Q: What does HSE06 hybrid DFT give for La3AlO6 in Cmc21?
A: The calculated bandgap is 5.80 eV.

Q: What does r2SCAN meta-GGA give for AlF6In in R-3?
A: The atomic volume is 12.5 Å^3/atom.

Task: estimate the r2SCAN meta-GGA result for Li6O6RbSb in R-3m.
Answer: bulk modulus 98 GPa

Task: estimate the r2SCAN+rVV10 result for AsInTe3 in C2/m.
Answer: atomic volume 30.2 Å^3/atom